{"compound": "Cu9SbAs2S12", "space_group": "I-42m", "method": "r²SCAN", "theoretical density [g/cc]": 4.59, "energy relative to competing phases [meV/atom]": 22, "energy of cohesion [eV atom⁻¹]": 3.56}
{"compound": "ScZrSn", "space_group": "P63/mmc", "method": "r²SCAN", "theoretical density [g/cc]": 6.40, "energy relative to competing phases [meV/atom]": 44, "energy of cohesion [eV atom⁻¹]": 4.91, "density of states at the Fermi energy [per eV per atom]": 0.98}
{"compound": "Pd2As", "space_group": "Cmc21", "lab value": "Pd2As (palladoarsenide, P2/m): density 10.54 g/cm³ (X-ray density)", "method": "r²SCAN", "theoretical density [g/cc]": 10.18, "energy relative to competing phases [meV/atom]": 1, "energy of cohesion [eV atom⁻¹]": 4.06, "density of states at the Fermi energy [per eV per atom]": 0.28}
{"compound": "SrCu", "space_group": "P63/mmc", "method": "vdW-DF-cx", "theoretical density [g/cc]": 4.18, "energy relative to competing phases [meV/atom]": -28, "density of states at the Fermi energy [per eV per atom]": 0.53}
{"compound": "V5Ga2C3", "space_group": "R-3m", "method": "r²SCAN", "theoretical density [g/cc]": 6.38, "energy relative to competing phases [meV/atom]": -1, "energy of cohesion [eV atom⁻¹]": 5.78, "density of states at the Fermi energy [per eV per atom]": 0.51}
{"compound": "YPSe4", "space_group": "P-1", "method": "optB86b-vdW", "theoretical density [g/cc]": 4.53, "energy relative to competing phases [meV/atom]": 24}
{"compound": "Ba9Nb10O30", "space_group": "P-1", "method": "r²SCAN", "theoretical density [g/cc]": 6.46, "energy relative to competing phases [meV/atom]": -2, "energy of cohesion [eV atom⁻¹]": 6.55, "density of states at the Fermi energy [per eV per atom]": 0.24}
{"compound": "Hf4AlC2N", "space_group": "P63/mmc", "method": "r²SCAN", "theoretical density [g/cc]": 11.36, "energy relative to competing phases [meV/atom]": 25, "energy of cohesion [eV atom⁻¹]": 7.30, "density of states at the Fermi energy [per eV per atom]": 0.37}
{"compound": "Ir3Si", "space_group": "I4/mcm", "lab value": "density 18.511 g/cm³ (X-ray)", "method": "r²SCAN", "theoretical density [g/cc]": 18.32, "energy relative to competing phases [meV/atom]": 28, "energy of cohesion [eV atom⁻¹]": 6.88, "density of states at the Fermi energy [per eV per atom]": 0.60}
{"compound": "MnGa2", "space_group": "P4/mmm", "method": "PBEsol", "theoretical density [g/cc]": 7.02, "energy relative to competing phases [meV/atom]": -4, "density of states at the Fermi energy [per eV per atom]": 0.46}
{"compound": "MnSn2", "space_group": "I4/mcm", "method": "r²SCAN", "theoretical density [g/cc]": 7.68, "energy of cohesion [eV atom⁻¹]": 3.23, "density of states at the Fermi energy [per eV per atom]": 0.36}
{"compound": "Ag4P2S7", "space_group": "C2/c", "lab value": "density 4.36 g/cm³ (monoclinic, X-ray density, X-ray diffraction)", "method": "r²SCAN", "theoretical density [g/cc]": 4.28, "energy relative to competing phases [meV/atom]": -2, "energy of cohesion [eV atom⁻¹]": 3.24}
{"compound": "Mg(SH)I", "space_group": "P63mc", "method": "r2SCAN+rVV10", "theoretical density [g/cc]": 3.37, "energy relative to competing phases [meV/atom]": 20, "energy of cohesion [eV atom⁻¹]": 3.10}
{"compound": "CrTa11N12", "space_group": "R32", "system": "NM calculation", "method": "r²SCAN", "theoretical density [g/cc]": 14.47, "energy of cohesion [eV atom⁻¹]": 7.43, "density of states at the Fermi energy [per eV per atom]": 0.126}
{"compound": "MgGe26Te27", "space_group": "Fm-3m", "method": "HSEsol", "theoretical density [g/cc]": 6.42, "energy relative to competing phases [meV/atom]": 32}
{"compound": "La6TeO12", "space_group": "R-3", "method": "r²SCAN", "theoretical density [g/cc]": 6.23, "energy relative to competing phases [meV/atom]": -34, "energy of cohesion [eV atom⁻¹]": 6.43}
{"compound": "YNiCu", "space_group": "Pmma", "method": "r²SCAN", "theoretical density [g/cc]": 6.62, "energy relative to competing phases [meV/atom]": 23, "energy of cohesion [eV atom⁻¹]": 4.50, "density of states at the Fermi energy [per eV per atom]": 0.68}
{"compound": "AgMg2GaTe4", "space_group": "I-42m", "method": "r²SCAN", "theoretical density [g/cc]": 4.74, "energy relative to competing phases [meV/atom]": 14, "energy of cohesion [eV atom⁻¹]": 2.96}
{"compound": "Bi5In2O12", "space_group": "C2/m", "method": "r²SCAN", "theoretical density [g/cc]": 8.86, "energy relative to competing phases [meV/atom]": 85, "energy of cohesion [eV atom⁻¹]": 3.92, "density of states at the Fermi energy [per eV per atom]": 0.22}
{"compound": "BiGeTe3", "space_group": "P-31m", "method": "r2SCAN+rVV10", "theoretical density [g/cc]": 6.48, "energy relative to competing phases [meV/atom]": -26, "energy of cohesion [eV atom⁻¹]": 3.01}
{"compound": "Heusler Ni2ZrGa", "method": "r²SCAN", "theoretical density [g/cc]": 8.30, "energy relative to competing phases [meV/atom]": 66, "energy of cohesion [eV atom⁻¹]": 5.00, "density of states at the Fermi energy [per eV per atom]": 0.80}
{"compound": "Ag2HgO2", "space_group": "P43212", "method": "r²SCAN", "theoretical density [g/cc]": 9.19, "energy relative to competing phases [meV/atom]": -19, "energy of cohesion [eV atom⁻¹]": 2.65}
{"compound": "Pr2NiIr", "space_group": "P21/m", "method": "r²SCAN", "theoretical density [g/cc]": 9.57, "energy relative to competing phases [meV/atom]": 8, "density of states at the Fermi energy [per eV per atom]": 0.64}
{"compound": "Hf3Sb", "space_group": "I-4", "lab value": "density 12.37 g/cm³ (Fe3P type, X-ray density, X-ray powder diffraction)", "method": "r²SCAN", "theoretical density [g/cc]": 12.28, "energy relative to competing phases [meV/atom]": -46, "energy of cohesion [eV atom⁻¹]": 5.85, "density of states at the Fermi energy [per eV per atom]": 0.55}